Calculated properties

When MnTe (Cmc2_1) is calculated with GGA-PBEsol, the lattice constant a is 4.379 Å, the lattice constant b is 7.384 Å, the lattice constant c is 7.182 Å, the density is 5.220 g/cm³, the mean distance to the nearest neighbour is 2.654 Å and the shortest distance from Te to its first shell of neighbours is 2.654 Å. As measured, MnTe (hexagonal, P63/mmc) has a density of 6.2 g/cm³.
When FeInK2F6 (Fm-3m) is calculated with PBE+U, the lattice constant a is 9.038 Å.
When AlGaIn2As2P2 (Pmm2) is calculated with LDA, the lattice constant a is 4.043 Å, the lattice constant b is 8.091 Å, the lattice constant c is 11.47 Å, the density is 4.764 g/cm³, the mean distance to the nearest neighbour is 2.438 Å and the shortest distance from Al to its first shell of neighbours is 2.384 Å.
When AuSbPBr (P3m1) is calculated with PBE+D3(BJ), the lattice constant a is 3.639 Å, the lattice constant c is 17.68 Å, the density is 7.037 g/cm³, the mean distance to the nearest neighbour is 2.499 Å and the longest distance from Au to its first shell of neighbours is 2.627 Å.
When Al5GaAs6 (Cm) (uniaxially strained by -1% along [100]) is calculated with GGA-PBE, the lattice constant a is 14.90 Å, the lattice constant b is 4.061 Å, the lattice constant c is 9.701 Å, the density is 3.846 g/cm³, the mean distance to the nearest neighbour is 2.477 Å and the shortest distance from Ga to its first shell of neighbours is 2.490 Å.
When Ni9Li5As7 (P-6) is calculated with GGA-PBE, the lattice constant a is 9.361 Å and the lattice constant c is 3.804 Å.
We ran GGA-PBE on CoFeB2 (P2_1/m) ((001)-plane biaxial strain: -0.8%) and found that its lattice constant a is 3.928 Å, its lattice constant b is 2.985 Å, its lattice constant c is 5.321 Å, its density is 7.261 g/cm³, its mean distance to the nearest neighbour is 1.951 Å and its shortest distance from B to its first shell of neighbours is 1.798 Å.
We ran GGA-PBE on Al3Zn6CrCa (P6_3/mmc) and found that its lattice constant a is 7.152 Å and its lattice constant c is 8.690 Å.